Relaxed structures from a DFT study of Zr(CH3)2 adsorbed on Al-terminated D023-ZrAl3(110)

They can include metastable forms and reference structures, such as a clean host or a free molecule. Learned potentials proposed many of the starting structures, and made any amorphous part.

A slab (Al66C2H6Zr19), relaxed in rev-vdW-DF2 with the first 48 atoms held:
93
Lattice="12.1265 0 0 -0.2084 12.1247 0 0 0 25" pbc="T T F"
Al 6.063 0 6
Al 0.993 1.01 6
Al 8.05 2.021 6
Al 2.979 3.031 6
Al 10.036 4.042 6
Al 4.966 5.052 6
Al -0.104 6.062 6
Al 6.952 7.073 6
Al 1.882 8.083 6
Al 8.938 9.094 6
Al 3.869 10.104 6
Al 10.925 11.114 6
Al 3.529 0.505 7.417
Zr 10.662 1.439 7.417
Zr 5.437 2.602 7.417
Al 0.444 3.537 7.417
Al 7.502 4.546 7.417
Zr 2.508 5.481 7.417
Zr 9.41 6.644 7.417
Al 4.416 7.579 7.417
Al 11.474 8.588 7.417
Zr 6.481 9.523 7.417
Zr 1.256 10.685 7.417
Al 8.389 11.62 7.417
Al 6.063 0 8.834
Al 0.993 1.01 8.834
Al 8.05 2.021 8.834
Al 2.979 3.031 8.834
Al 10.036 4.042 8.834
Al 4.966 5.052 8.834
Al -0.104 6.062 8.834
Al 6.952 7.073 8.834
Al 1.882 8.083 8.834
Al 8.938 9.094 8.834
Al 3.869 10.104 8.834
Al 10.925 11.114 8.834
Zr 3.451 0.581 10.25
Al 10.584 1.516 10.25
Al 5.515 2.525 10.25
Zr 0.522 3.46 10.25
Zr 7.423 4.623 10.25
Al 2.43 5.558 10.25
Al 9.488 6.567 10.25
Zr 4.495 7.502 10.25
Zr 11.396 8.665 10.25
Al 6.403 9.599 10.25
Al 1.334 10.608 10.25
Zr 8.467 11.543 10.25
Al 8.053 2.018 11.587
Al 10.032 4.037 11.574
Al 12.019 6.041 11.623
Al 1.899 8.081 11.633
Al 3.868 10.11 11.572
Al 5.859 12.122 11.589
Al 1.011 1.019 11.715
Al 2.965 3.022 11.722
Al 4.977 5.071 11.727
Al 6.947 7.059 11.721
Al 8.94 9.101 11.698
Al 10.925 11.111 11.71
Zr 5.45 2.592 13.046
Zr 2.497 5.492 13.049
Al 11.488 8.587 13.029
Zr 10.667 1.427 13.061
Zr 9.424 6.644 13.066
Zr 6.508 9.516 13.081
Zr 1.279 10.671 13.06
Al 3.464 0.578 13.42
Al 0.491 3.496 13.394
Al 7.44 4.606 13.412
Al 4.454 7.531 13.429
Al 8.489 11.524 13.458
Al 6.078 0.003 14.237
Al 8.05 2.009 14.238
Al 10.024 4.022 14.219
Al 3.897 10.129 14.205
Al 12.002 6.063 14.315
Al 1.88 8.088 14.425
Al 1.001 1.048 14.541
Al 2.965 3.035 14.535
Al 4.971 5.058 14.536
Al 6.916 7.048 14.532
Al 10.984 11.109 14.6
Al 8.934 9.05 14.704
Zr 11.492 8.561 15.727
C 1.511 8.382 16.623
H 2.59 8.188 16.738
C 9.461 8.67 16.864
H 8.39 8.86 17.043
H 1.356 9.404 17.043
H 9.63 7.626 17.216
H 1.026 7.622 17.286
H 9.986 9.387 17.539

A slab (Al66C2H6Zr19), relaxed in rev-vdW-DF2 with the first 48 atoms held:
93
Lattice="12.1265 0 0 -0.2084 12.1247 0 0 0 25" pbc="T T F"
Al 6.063 0 6
Al 0.993 1.01 6
Al 8.05 2.021 6
Al 2.979 3.031 6
Al 10.036 4.042 6
Al 4.966 5.052 6
Al -0.104 6.062 6
Al 6.952 7.073 6
Al 1.882 8.083 6
Al 8.938 9.094 6
Al 3.869 10.104 6
Al 10.925 11.114 6
Al 3.529 0.505 7.417
Zr 10.662 1.439 7.417
Zr 5.437 2.602 7.417
Al 0.444 3.537 7.417
Al 7.502 4.546 7.417
Zr 2.508 5.481 7.417
Zr 9.41 6.644 7.417
Al 4.416 7.579 7.417
Al 11.474 8.588 7.417
Zr 6.481 9.523 7.417
Zr 1.256 10.685 7.417
Al 8.389 11.62 7.417
Al 6.063 0 8.834
Al 0.993 1.01 8.834
Al 8.05 2.021 8.834
Al 2.979 3.031 8.834
Al 10.036 4.042 8.834
Al 4.966 5.052 8.834
Al -0.104 6.062 8.834
Al 6.952 7.073 8.834
Al 1.882 8.083 8.834
Al 8.938 9.094 8.834
Al 3.869 10.104 8.834
Al 10.925 11.114 8.834
Zr 3.451 0.581 10.25
Al 10.584 1.516 10.25
Al 5.515 2.525 10.25
Zr 0.522 3.46 10.25
Zr 7.423 4.623 10.25
Al 2.43 5.558 10.25
Al 9.488 6.567 10.25
Zr 4.495 7.502 10.25
Zr 11.396 8.665 10.25
Al 6.403 9.599 10.25
Al 1.334 10.608 10.25
Zr 8.467 11.543 10.25
Al 8.047 2.001 11.623
Al 10.052 4.04 11.632
Al -0.104 6.068 11.572
Al 1.886 8.082 11.589
Al 3.872 10.101 11.587
Al 5.851 12.121 11.574
Al 1.005 1.03 11.727
Al 2.975 3.018 11.721
Al 4.968 5.06 11.698
Al 6.953 7.07 11.71
Al 8.957 9.102 11.715
Al 10.911 11.106 11.722
Zr 10.652 1.451 13.049
Al 7.517 4.547 13.029
Zr 1.27 10.676 13.047
Zr 5.452 2.604 13.066
Zr 2.537 5.476 13.081
Zr 9.434 6.63 13.06
Zr 6.487 9.511 13.061
Al 3.469 0.566 13.412
Al 0.482 3.49 13.431
Al 11.411 8.662 13.419
Al 8.437 11.58 13.394
Al 4.518 7.484 13.458
Al -0.074 6.089 14.205
Al 1.899 8.088 14.238
Al 3.871 10.093 14.238
Al 5.845 12.107 14.22
Al 8.032 2.023 14.313
Al 10.036 4.049 14.427
Al 0.999 1.018 14.536
Al 2.945 3.007 14.533
Al 8.947 9.133 14.541
Al 10.911 11.12 14.534
Al 7.012 7.071 14.6
Al 4.958 5.01 14.706
Zr 7.519 4.525 15.727
C 9.668 4.349 16.622
H 10.749 4.164 16.738
C 5.491 4.629 16.866
H 9.508 5.373 17.032
H 4.421 4.817 17.052
H 5.664 3.585 17.216
H 9.188 3.592 17.291
H 6.02 5.346 17.539

A slab (Al66C2H6Zr19), relaxed in rev-vdW-DF2 with the first 48 atoms held:
93
Lattice="12.1265 0 0 -0.2084 12.1247 0 0 0 25" pbc="T T F"
Al 6.063 0 6
Al 0.993 1.01 6
Al 8.05 2.021 6
Al 2.979 3.031 6
Al 10.036 4.042 6
Al 4.966 5.052 6
Al -0.104 6.062 6
Al 6.952 7.073 6
Al 1.882 8.083 6
Al 8.938 9.094 6
Al 3.869 10.104 6
Al 10.925 11.114 6
Al 3.529 0.505 7.417
Zr 10.662 1.439 7.417
Zr 5.437 2.602 7.417
Al 0.444 3.537 7.417
Al 7.502 4.546 7.417
Zr 2.508 5.481 7.417
Zr 9.41 6.644 7.417
Al 4.416 7.579 7.417
Al 11.474 8.588 7.417
Zr 6.481 9.523 7.417
Zr 1.256 10.685 7.417
Al 8.389 11.62 7.417
Al 6.063 0 8.834
Al 0.993 1.01 8.834
Al 8.05 2.021 8.834
Al 2.979 3.031 8.834
Al 10.036 4.042 8.834
Al 4.966 5.052 8.834
Al -0.104 6.062 8.834
Al 6.952 7.073 8.834
Al 1.882 8.083 8.834
Al 8.938 9.094 8.834
Al 3.869 10.104 8.834
Al 10.925 11.114 8.834
Zr 3.451 0.581 10.25
Al 10.584 1.516 10.25
Al 5.515 2.525 10.25
Zr 0.522 3.46 10.25
Zr 7.423 4.623 10.25
Al 2.43 5.558 10.25
Al 9.488 6.567 10.25
Zr 4.495 7.502 10.25
Zr 11.396 8.665 10.25
Al 6.403 9.599 10.25
Al 1.334 10.608 10.25
Zr 8.467 11.543 10.25
Al 8.046 2 11.623
Al 10.053 4.04 11.633
Al -0.104 6.068 11.572
Al 1.887 8.081 11.589
Al 3.872 10.101 11.587
Al 5.851 12.121 11.574
Al 1.004 1.029 11.727
Al 2.974 3.018 11.721
Al 4.968 5.06 11.698
Al 6.953 7.069 11.71
Al 8.956 9.102 11.715
Al 10.911 11.106 11.722
Zr 10.651 1.45 13.049
Al 7.517 4.545 13.029
Zr 1.27 10.675 13.047
Zr 5.451 2.603 13.066
Zr 2.536 5.475 13.081
Zr 9.433 6.63 13.06
Zr 6.486 9.51 13.061
Al 3.468 0.565 13.412
Al 0.481 3.49 13.429
Al 11.41 8.661 13.42
Al 8.436 11.579 13.393
Al 4.516 7.484 13.458
Al -0.075 6.088 14.205
Al 1.897 8.086 14.237
Al 3.869 10.092 14.238
Al 5.844 12.106 14.22
Al 8.03 2.022 14.314
Al 10.034 4.047 14.428
Al 0.998 1.018 14.535
Al 2.944 3.007 14.532
Al 8.947 9.132 14.541
Al 10.91 11.119 14.534
Al 7.011 7.068 14.599
Al 4.96 5.011 14.705
Zr 7.518 4.52 15.728
C 9.667 4.353 16.622
H 10.748 4.166 16.735
C 5.49 4.612 16.865
H 4.417 4.785 17.047
H 9.511 5.379 17.03
H 5.672 3.564 17.2
H 9.19 3.6 17.296
H 6.007 5.324 17.552

A slab (Al66C2H6Zr19), relaxed in rev-vdW-DF2 with the first 48 atoms held:
93
Lattice="12.1265 0 0 -0.2084 12.1247 0 0 0 25" pbc="T T F"
Al 6.063 0 6
Al 0.993 1.01 6
Al 8.05 2.021 6
Al 2.979 3.031 6
Al 10.036 4.042 6
Al 4.966 5.052 6
Al -0.104 6.062 6
Al 6.952 7.073 6
Al 1.882 8.083 6
Al 8.938 9.094 6
Al 3.869 10.104 6
Al 10.925 11.114 6
Al 3.529 0.505 7.417
Zr 10.662 1.439 7.417
Zr 5.437 2.602 7.417
Al 0.444 3.537 7.417
Al 7.502 4.546 7.417
Zr 2.508 5.481 7.417
Zr 9.41 6.644 7.417
Al 4.416 7.579 7.417
Al 11.474 8.588 7.417
Zr 6.481 9.523 7.417
Zr 1.256 10.685 7.417
Al 8.389 11.62 7.417
Al 6.063 0 8.834
Al 0.993 1.01 8.834
Al 8.05 2.021 8.834
Al 2.979 3.031 8.834
Al 10.036 4.042 8.834
Al 4.966 5.052 8.834
Al -0.104 6.062 8.834
Al 6.952 7.073 8.834
Al 1.882 8.083 8.834
Al 8.938 9.094 8.834
Al 3.869 10.104 8.834
Al 10.925 11.114 8.834
Zr 3.451 0.581 10.25
Al 10.584 1.516 10.25
Al 5.515 2.525 10.25
Zr 0.522 3.46 10.25
Zr 7.423 4.623 10.25
Al 2.43 5.558 10.25
Al 9.488 6.567 10.25
Zr 4.495 7.502 10.25
Zr 11.396 8.665 10.25
Al 6.403 9.599 10.25
Al 1.334 10.608 10.25
Zr 8.467 11.543 10.25
Al 8.057 2.022 11.613
Al 10.038 4.049 11.563
Al -0.099 6.065 11.582
Al 1.881 8.076 11.584
Al 3.866 10.094 11.576
Al 5.849 12.114 11.629
Al 0.985 1.01 11.691
Al 2.951 3.022 11.705
Al 4.989 5.089 11.744
Al 6.947 7.072 11.708
Al 8.949 9.11 11.726
Al 10.897 11.1 11.724
Zr 5.448 2.589 12.982
Zr 9.421 6.639 13.047
Zr 1.26 10.664 13.043
Zr 10.638 1.463 13.052
Zr 2.509 5.479 13.055
Zr 6.466 9.528 13.054
Al 7.458 4.587 13.348
Al 3.458 0.567 13.368
Al 4.484 7.503 13.403
Al 11.402 8.656 13.421
Al 8.411 11.597 13.414
Al 0.545 3.452 13.451
Al 10.072 4.066 14.195
Al -0.091 6.059 14.231
Al 1.882 8.065 14.235
Al 3.849 10.086 14.229
Al 8.072 2.038 14.421
Al 5.822 12.067 14.364
Al 0.958 0.97 14.471
Al 6.949 7.049 14.528
Al 8.939 9.119 14.549
Al 10.887 11.111 14.547
Al 4.988 5.055 14.616
Al 3.024 3.037 14.654
Zr 5.582 2.412 15.823
C 7.786 2.337 16.58
C 3.411 2.519 16.741
H 8.864 2.238 16.765
H 7.523 3.365 16.942
H 3.622 1.45 16.991
H 2.365 2.675 17.044
H 7.313 1.578 17.25
H 3.991 3.181 17.431
